crystal	symmetry	case	theory	remark	result
bare Cu(111) slab	-	Ge atom (in GeH3; bonded to 3 H, and to 3 Cu of the surface) of the adsorbed product of the step GeH4 → GeH3* + H*, areal coverage of 1.14 per square nanometer	r²SCAN+rVV10	the product may have lower forms	shortest Ge–H bond 1.53 Å; Ge-H bond length (max) 1.66 Å; smallest r(Ge–Cu) to a substrate atom 2.42 Å; distance from Ge to the farthest surface Cu atom bonded to it 2.64 Å; z coordinate relative to the highest non-hydrogen atom of the slab without adsorbate 2.1 Å
hexagonal TaB2	P6/mmm, no. 191	vacancy-mediated indium diffusion, replacing tantalum, with a tantalum-site vacancy as its partner	optB86b-vdW on r²SCAN geometries	the same calculation in r2SCAN missed its lab check	extrinsic diffusion activation energy (fixed vacancy concentration) 5.37 eV